DFT results

PBEsol on r2SCAN geometries gives substitutional bismuth on an tungsten site in a-W₆₄B₂₀N₁₆ (mean of the per-site values) (remark: not checked against measurements; a learned potential made the glass) a substitution energy relative to bulk Bi and bulk W of 4.07 eV.
r2SCAN+rVV10 on rescaled rev-vdW-DF2 geometries gives the Si-terminated TaSi₂(10-12) slab with Rh substituted at one Si site 4.2 Å below the surface (remark: the same calculation in rev-vdW-DF2 missed its lab check on pure metals) an E_sub (Rh replacing Si, solid Rh and Si as references) of 1.26 eV.
r2SCAN+rVV10 on rescaled rev-vdW-DF2 geometries gives the Pd_Rh substitutional defect in the outermost plane of the stepped Rh(211) facet (remark: the same calculation in rev-vdW-DF2 missed its lab check on pure metals; the slab may have a lower magnetic state) an E_sub (Pd replacing Rh, solid Pd and Rh as references) of -0.42 eV and a segregation energy E_seg with respect to the same type of site at a depth of 4.5 Å (negative if this site is favoured) of -0.74 eV.
r2SCAN+rVV10 on rescaled rev-vdW-DF2 geometries predicts that Zr in place of one Si atom 4.9 Å below the Ni/Si-terminated NiSi(111) surface (axes b < a < c) (remark: the same calculation in rev-vdW-DF2 missed its lab check on pure metals) has an E_sub (Zr replacing Si, solid Zr and Si as references) of 0.67 eV.
rev-vdW-DF2 predicts that substitutional Ir at a top-layer Al site of the Al-terminated γ-TiAl(110) surface (indexed on the four-atom unit cell) (remark: this method missed its lab check on pure metals) has an E_sub (Ir replacing Al, solid Ir and Al as references) of -0.49 eV and a segregation energy E_seg with respect to the same type of site at a depth of 5.5 Å (negative if this site is favoured) of 0.50 eV.
RPBE on rescaled rev-vdW-DF2 geometries predicts that a single Ir_Si substitution 5.1 Å below the Si-terminated (021) surface of C49-TiSi₂ (axes labelled so that a < c < b) (remark: the same calculation in rev-vdW-DF2 missed its lab check on pure metals; the real surface would probably be partly covered by its own adatoms) has an E_sub (Ir replacing Si, solid Ir and Si as references) of 0.08 eV.
r2SCAN+rVV10 on rescaled rev-vdW-DF2 geometries gives the Ir_Mo substitutional defect in the outermost plane of the stepped Mo(321) facet (remark: the same calculation in rev-vdW-DF2 missed its lab check on pure metals) an E_sub (Ir replacing Mo, solid Ir and Mo as references) of -0.78 eV and a segregation energy E_seg with respect to the same type of site at a depth of 4.0 Å (negative if this site is favoured) of -1.01 eV.
RPBE on rescaled rev-vdW-DF2 geometries gives Sc_Ni in δ-Ni₂Si(100) (Ni-terminated, 0.7 Å below the surface) (c > a > b cell setting, Sc does not stay on the site when relaxed) (remark: the same calculation in rev-vdW-DF2 missed its lab check on pure metals; the clean slab may be magnetic; run without spin, though it may be magnetic) a Sc-on-Ni substitutional formation energy E_form with chemical potentials from the elemental solids (Ni ferromagnetic) of -0.10 eV.